Computed values

crystal, symmetry, case, theory, remark, result
Sc5RhAg4, P4/mmm, -, DFT (r2SCAN), -, N(E) within ~0.4 eV of E_F 0.772 states/eV per atom
K2AuAgO4, Amm2, "neutral vacant O site (site 1 of 2), 32-atom host supercell, chemical potentials taken from the elemental phases", r²SCAN+D3(BJ), doubtful: it relaxed to a cell whose proportions differ from the given one's by over 8%, defect formation energy 1.91 eV
Sc6MnAs2, -, "(10-10)-oriented film, thickness t ≈ 12 Å (ordered-cell indices), Hf substitution at the outermost Sc sites", hybrid DFT (HSE06), doubtful, WF 3.44 eV
Ca3La3Pd4, C2, "Pt dopant on a Pd site (site 1 of 3), 1 of 12 replaced", DFT (PBEsol), -, substitution energy E_sub -0.65 eV